Calculated properties

Task: estimate the ωB97M-V//r2SCAN+rVV10 result for the reaction O-H* + butanal → O-(butanal·H)* on a-Al₂O₃ with a surface OH coverage of 7.2 per nm² (A = 1.11 nm² per cell) (remark: r2SCAN+rVV10 missed its lab check on barriers; includes a surface proton's move; one patch of a glass that a learned potential made; other bonds change too; the slab has a lower form).
Answer: transition-state energy relative to the adsorbed state 1.23 eV